compound  space group  functional  remark  result
cubic LaS(100) contact to rock-salt MgO(100)  -  r²SCAN+rVV10 with HSE06 band edges  this method failed a lab check: a barrier's change between two metals on one substrate  n-type Schottky barrier height 1.92 eV; p-type Schottky barrier height 4.78 eV
trigonal IrGe4(0001)/B2 TbMg(111) stack  -  r²SCAN+rVV10  -  work of separation (WoS) 3.43 J/m^2; minimum interfacial distance 2.62 Å; Φ(IrGe4) − Φ(TbMg) 1.85 eV
MgNbRu2  P4/mmm, tetragonal  r²SCAN  -  average volume per atom 15.4 Å^3/atom
tetragonal HfO2(001)/cubic Cu3TaSe4(100) stack  -  r²SCAN+rVV10  -  minimum interfacial distance 1.90 Å
Fm-3m CaO(100) on C2/m Gd3BiO3(20-1)  -  r²SCAN+rVV10  -  work of separation (WoS) 0.675 J/m^2; minimum interfacial distance 2.23 Å; dipole potential step across the interface -2.83 eV
Fdd2 Sr3P4(110) on I41/a BaWO4(001)  -  r²SCAN+rVV10  -  work of separation (WoS) 0.761 J/m^2; minimum interfacial distance 2.49 Å; dipole potential step across the interface 0.221 eV
Pm-3m SrTl(110) on P-3m1 Sm2O2Se(01-11)  -  r²SCAN+rVV10  -  minimum interfacial distance 2.44 Å; dipole potential step across the interface 0.0873 eV
α-SrBr2(001) on cubic ZnS(100)  -  r²SCAN+rVV10 with HSE06 band edges  -  E_v(SrBr2) - E_v(ZnS) -0.900 eV; E_c(SrBr2) - E_c(ZnS) 1.20 eV
cubic Xe(111) on α-ThSiO4(100)  -  r²SCAN+rVV10 with HSE06 band edges  -  E_v(Xe) - E_v(ThSiO4) 0.0751 eV; E_c(Xe) - E_c(ThSiO4) 0.241 eV
tetragonal BaTiO3(110) on monoclinic AlWO4(20-1)  -  r²SCAN+rVV10 with HSE06 band edges  -  E_v(BaTiO3) - E_v(AlWO4) -0.414 eV; E_c(BaTiO3) - E_c(AlWO4) 0.540 eV
Fm-3m NdS(100) on F-43m BN(100)  -  r²SCAN+rVV10  this method failed a lab check: work of separation  work of separation (WoS) 2.51 J/m^2
Fm-3m TbN(100) on I-4 Cu2ZnSnS4(001)  -  r²SCAN+rVV10 with HSE06 band edges  4f levels left out  E_v(TbN) - E_v(Cu2ZnSnS4) 0.489 eV; E_c(TbN) - E_c(Cu2ZnSnS4) -0.111 eV